GaAs, V(As)-Be(Ga) complex, in its lowest form at each charge | r²SCAN | defect relaxation volume for q = 0: -18.8 Å³ | biaxial strain coefficient of the defect formation energy ((001) plane, tensile positive), lowest value over all orientations, charge state 0: 70 meV/% | max. slope of formation energy vs. (001) biaxial tensile strain across orientational variants of the defect, charge 0: 152 meV/% | strain sensitivity of the defect formation energy under [110] uniaxial tensile stress, signed minimum over orientations (q = 0): 12 meV/% | maximum ∂E_form/∂ε over orientations, uniaxial tension along [110] with lateral relaxation, charge state 0: 137 meV/%
gaseous NbF3, name: niobium trifluoride | G0W0@ωB97X-D3(BJ)//ωB97X-D3(BJ) (remark: not checked against measurements; a ground state's spin is unsure) | electron binding energy of occupied level 1, numbered downward from the highest with degenerate levels taken together: 8.6 eV | electron binding energy of occupied level 2, numbered downward from the highest with degenerate levels taken together: 9.1 eV | electron binding energy of occupied level 3, numbered downward from the highest with degenerate levels taken together: 14.8 eV | electron binding energy of occupied level 4, numbered downward from the highest with degenerate levels taken together: 15.2 eV | electron binding energy of occupied level 5, numbered downward from the highest with degenerate levels taken together: 15.3 eV | electron binding energy of occupied level 6, numbered downward from the highest with degenerate levels taken together: 15.6 eV